Simulation summary

According to DD-RSH-CAM, iridium at the titanium position in tetragonal perovskite lead titanium oxide has a ZPL energy for electron capture by the 0 charge state of 2.29 eV, a lattice relaxation energy for electron capture by the 0 charge state of 0.92 eV, an average phonon energy for electron capture in charge state 0 of 72 meV, a classical nonradiative multiphonon (NMP) barrier for electron capture in charge state 0 of 0.51 eV, a photoluminescence peak energy for radiative recombination of a conduction-band electron with the defect in charge state 0 of 1.37 eV and a photoluminescence linewidth at 300 K for recombination of a conduction-band electron with the defect in charge state 0 of 0.65 eV.
At the r²SCAN+rVV10 level, the etch step (*Ge)2(*GeH)GeCl + HF(g) → (*Ge)2GeClF + *GeH2 (HF breaking the Ge-Ge dimer bond) on Ge(100)-(2×1), with one H on each dimer atom (1.28 nm² cell) (remark: this method missed its lab check on barriers) shows an E_act (adsorbed reactants → TS) of 1.50 eV, a barrier height relative to the separated reactants of 1.11 eV and a reverse activation barrier of 1.56 eV.
At the RPBE level, one Au adatom at the triangular-microfaceted B step of the Pt(111) surface (remark: the same calculation in r2SCAN+rVV10 missed its lab check on metal adatoms; the program warned about an electronic state) shows a step-foot adsorption energy, E_ads = E(slab+atom) − E(slab) − E(atom) of -2.583 eV.
According to DD-RSH-CAM, vanadium at the silicon position in hafnon (hafnium orthosilicate) (remark: a charge may not be stable; the carriers may be the host's own; this method missed its lab check) has a lowest stable net charge of -3 e.
According to DD-PBE0 on HSE06 geometries, ruthenium at the titanium position in rutile titania (charge +3, spin 1/2, about Cs symmetry, nucleus: Ru with 6 O at 1.74 to 2.13 Å, part of the defect and with the most spin) has a net spin within the atom's Voronoi cell of 0.681 electrons.
According to harmonic transition-state theory on r²SCAN+rVV10//rev-vdW-DF2, the reaction Co(acac)2* → Co(acac)* + acac* on Si-terminated CoSi2(111) precovered with 8.1 H per nm² (1.49 nm² cell, acac: acetylacetonate) (remark: the same calculation in rev-vdW-DF2 missed its lab check on clean surfaces' barriers; the layer has a lower arrangement that the search missed; DFT didn't follow the whole path; may be too fast, as any rise to the separated fragments isn't counted; may be bound too weakly, as this method favours another spin) has a log10 of the forward rate constant in s⁻¹ at 200 °C of 9.0, a log10 of the forward rate constant in s⁻¹ at 300 °C of 10.0, a log10 of the forward rate constant in s⁻¹ at 400 °C of 10.6 and a base-10 logarithm of the reaction probability per incident gas molecule at 300 °C, if not blocked by the layer of 0.0.
According to LAK on r²SCAN geometries, an In atom (with a share of the trapped electrons; neighbours O at 2.10, 2.16, 2.17, 2.23 and 2.36 Å; nearest metal In at 3.21 Å; 2.29 Å from the defect) at an O vacancy (charge 0; the missing O was bonded to 4 In; nearest metals In at 1.7 Å, In at 2.3 Å, In at 2.6 Å, In at 2.7 Å and Ga at 2.9 Å) in amorphous In-Ga oxide (In:Ga = 3:1) (remark: such values missed their lab check, which had only other elements; a learned potential made the glass; it may ionize in a larger cell) has a C_Q(¹¹⁵In) of -219 MHz and an asymmetry parameter of the nuclear quadrupole interaction of 0.72.
According to rev-vdW-DF2//r²SCAN+rVV10, the ligand transfer Cl* + Al(CH3)3 → CH3* + AlCl(CH3)2, which hands CH3 to a top Hf atom (originally bonded to 4 O and 3 Cl) on chlorinated monoclinic HfO2(-111), with 9.2 Cl per nm² (1.31 nm² cell) (remark: r2SCAN+rVV10 missed its lab check on barriers; a far lower form of the product probably exists; a lower path may exist; includes the strain of a crowded layer) has a transition-state energy relative to the adsorbed products of 0.86 eV.
According to HISS, a Ga dangling bond with three N back-bonds and added SH near the SiO₂ interface on the polar faces of GaN (0.6 Å into the GaN from interface 1, the Ga face, (0001), of GaN against SiO2) (remark: one site in one model; the site was built around H, so may be tight; a lower structure may be missing; the passivant also bonds to other atoms; its depth differs with its charge; not checked against measurements) has an energy released on binding a free SH radical, E_F at the VBM of GaN of 1.43 eV.
At the rev-vdW-DF2 level, H₂ adsorbed on Si-terminated IrSi(011) (axes b < a < c) with 15.3 Si per nm² adsorbed beforehand (1.57 nm² cell) (remark: this method missed its lab check on clean surfaces; a stray imaginary mode, so a lower structure may lie near; the layer is metastable) shows a chemisorption or physisorption energy (negative if bound) of -0.08 eV and a shift in adsorption energy vs. the clean surface (positive if weaker) of -0.02 eV.
According to LAK on r²SCAN geometries, an O atom (neighbours Ga at 1.84 Å (which has 4 O), In at 2.18 Å (6 O), In at 2.20 Å (5 O); 2.19 Å from the defect) at an O vacancy (charge +2; the missing O was bonded to 2 In and 1 Ga; nearest metals In at 2.0 Å, In at 2.1 Å, Ga at 2.4 Å, In at 2.9 Å and Ga at 3.4 Å) in amorphous ternary oxide containing indium and gallium in a mole ratio of 2 to 1 (remark: such values missed their lab check; a learned potential made the glass; includes a lasting rearrangement of the glass) has a C_Q (e²qQ/h) of ¹⁷O of 4.92 MHz and an asymmetry parameter of the nuclear quadrupole interaction of 0.19.
At the r2SCAN meta-GGA level, the carbon–fluorine complex (C_Al–F_O) in alpha-aluminium oxide (charge +3, C1 symmetry, atom: the defect's C, with 3 O as neighbours) shows a largest eigenvalue of the on-site force-constant matrix (all other atoms held fixed) of 67.2 eV/Å², an on-site IFC (intermediate axis, other atoms fixed) of 65.8 eV/Å² and an on-site force constant along the softest direction (all other atoms fixed) of 24.0 eV/Å².